DFT results

[PBEsol] LaB6 (#221), uniaxially strained by +2% along [001]: calculated band gap = 0.0 eV
[r2SCAN] shandite-type Ni3Sn2S2 (R-3m), +2.4% uniaxial strain along [0001], other dimensions held: density of states within about 0.2 eV of the Fermi level = 0.475 states/eV per atom, energy relative to the unstrained cell = 4.814 meV/atom, uniaxial stress, positive in tension = 3.712 GPa